Within r2SCAN, an O atom (bonded to 2 In and 2 Zn; to 3 In and 2 Zn without the defect; 3.24 Å from the defect) at an O vacancy (charge +2; the missing O was bonded to 1 In, 1 Ga and 2 Zn; nearest metals Zn at 2.0 Å, Zn at 2.3 Å, In at 2.6 Å, Ga at 2.9 Å and Ga at 3.2 Å) in amorphous In-Ga-Zn-O (In:Ga:Zn = 5:1:3) (remark: such values missed their lab check; a learned potential made the glass; includes a lasting rearrangement of the glass) is found to have a ¹⁷O C_Q of 1.88 MHz and a quadrupolar asymmetry parameter η_Q of 0.33.
An O atom (bonded to 1 In and 3 Zn; 3.50 Å from the defect) at an O vacancy holding one H (charge +1; as H on metal; the missing O was bonded to 1 In, 1 Ga and 2 Zn; nearest metals Zn at 1.6 Å, In at 2.0 Å, Ga at 2.5 Å, Zn at 3.1 Å and Zn at 3.3 Å) in amorphous In-Ga-Zn oxide (In:Ga:Zn = 1:1:2) was studied in r2SCAN (remark: such values missed their lab check; a learned potential made the glass; includes a lasting rearrangement of the glass), where its ¹⁷O C_Q equals -1.48 MHz and its quadrupolar asymmetry parameter η_Q equals 0.82.
An O atom (bonded to 1 In and 3 Zn; 3.35 Å from the defect) at interstitial H (charge +1; as a hydroxyl; nearest metals Zn at 2.3 Å, Zn at 2.4 Å, Zn at 2.5 Å, In at 2.5 Å and In at 2.7 Å) in amorphous InGaZnO4 was studied in r2SCAN (remark: such values missed their lab check; a learned potential made the glass), where its ¹⁷O C_Q equals -2.54 MHz and its quadrupolar asymmetry parameter η_Q equals 0.51.
An O atom (bonded to 4 Ga; 3.70 Å from the defect) at interstitial H (charge -1; as H on metal; nearest metals Ga at 1.5 Å, Ga at 1.8 Å, Ga at 3.0 Å, Ga at 3.1 Å and Ga at 3.2 Å) in a-GaZnO (Ga:Zn = 5:1) was studied in r2SCAN (remark: such values missed their lab check; a learned potential made the glass; usually not the lowest form at this charge), where its ¹⁷O C_Q equals 2.92 MHz and its quadrupolar asymmetry parameter η_Q equals 0.35.
Within r2SCAN, an O atom (bonded to 4 Zn; 3.43 Å from the defect) (the lower in coupling of 2 such) at an O vacancy (charge +2; the missing O was bonded to 4 Zn; nearest metals Zn at 1.9 Å, Zn at 2.0 Å, Zn at 2.1 Å, Zn at 2.5 Å and Zn at 2.9 Å) in a-InZnO (In:Zn = 1:5) (remark: such values missed their lab check; a learned potential made the glass) is found to have a ¹⁷O C_Q of -1.86 MHz and a quadrupolar asymmetry parameter η_Q of 0.81.
Within LAK on r²SCAN geometries, an O atom (bonded to 2 Ga and 2 Zn; 3.19 Å from the defect) at an O vacancy (charge 0; the missing O was bonded to 2 Ga and 1 Zn; nearest metals Ga at 1.4 Å, Ga at 1.5 Å, Zn at 2.1 Å, Ga at 2.8 Å and Ga at 3.7 Å) in amorphous In-Ga-Zn oxide (In:Ga:Zn = 2:1:1) (remark: such values missed their lab check; a learned potential made the glass) is found to have a ¹⁷O C_Q of -3.23 MHz.
An O atom (bonded to 3 In and 1 Zn; 2.68 Å from the defect) at an O vacancy holding two H (charge +2; as one H on metal and a hydroxyl; the missing O was bonded to 1 In and 3 Zn; nearest metals Zn at 1.8 Å, In at 2.0 Å, Zn at 2.4 Å, Zn at 2.4 Å and In at 3.6 Å) in amorphous In-Ga-Zn-O (In:Ga:Zn = 5:1:6) was studied in r2SCAN (remark: such values missed their lab check; a learned potential made the glass; includes a lasting rearrangement of the glass), where its ¹⁷O C_Q equals -1.59 MHz and its quadrupolar asymmetry parameter η_Q equals 0.72.
An O atom (bonded to 1 In and 3 Zn at 1.94 to 2.08 Å) in amorphous In-Ga-Zn-O (In:Ga:Zn = 1:3:6) (quenched sample no. 2, free of defects) was studied in HSE06 on r²SCAN geometries (remark: such values missed their lab check; a learned potential made the glass), where its ¹⁷O C_Q equals 1.44 MHz.
Within LAK on r²SCAN geometries, an O atom (bonded to 2 In and 1 Ga; 3.72 Å from the defect) at interstitial H (charge +1; as a hydroxyl; nearest metals Zn at 2.3 Å, In at 2.4 Å, Ga at 2.5 Å, Zn at 2.7 Å and In at 3.0 Å) in amorphous In-Ga-Zn-O (In:Ga:Zn = 4:2:3) (remark: such values missed their lab check; a learned potential made the glass; includes a lasting rearrangement of the glass) is found to have a ¹⁷O C_Q of 3.77 MHz.
An O atom (bonded to 3 Ga; 3.41 Å from the defect) at interstitial H (charge +1; as a hydroxyl; nearest metals Zn at 2.4 Å, In at 2.6 Å, In at 2.6 Å, Ga at 2.9 Å and Ga at 3.0 Å) in amorphous In-Ga-Zn-O (In:Ga:Zn = 1:2:1) was studied in LAK on r²SCAN geometries (remark: such values missed their lab check; a learned potential made the glass), where its ¹⁷O C_Q equals 5.20 MHz.
Within HSE06 on r²SCAN geometries, an O atom (bonded to 2 In and 1 Zn; to 2 In and 2 Zn without the defect; 3.07 Å from the defect) at an O vacancy (charge 0; the missing O was bonded to 1 In and 3 Zn; nearest metals Zn at 1.4 Å, Zn at 1.8 Å, Zn at 1.9 Å, In at 2.3 Å and Zn at 3.0 Å) in a-InZnO (In:Zn = 1:1) (remark: such values missed their lab check; a learned potential made the glass) is found to have a ¹⁷O C_Q of 3.51 MHz.
An O atom (bonded to 4 In; 3.86 Å from the defect) at an O vacancy holding one H (charge +1; as H on metal; the missing O was bonded to 3 In and 1 Zn; nearest metals In at 2.1 Å, In at 2.2 Å, Zn at 2.4 Å, In at 2.8 Å and In at 3.4 Å) in amorphous In-Ga-Zn-O (In:Ga:Zn = 10:1:1) was studied in HSE06 on r²SCAN geometries (remark: such values missed their lab check; a learned potential made the glass), where its ¹⁷O C_Q equals 1.84 MHz.